DFT results

Formula  Space group  Method  Lowest optical phonon frequency at Γ [cm^-1]  Highest phonon frequency at Γ with the non-analytical term correction [cm^-1]
Rb3Tl2Cl5 (rubidium thallium chloride)  P4/mmm  r2SCAN+rVV10  14  183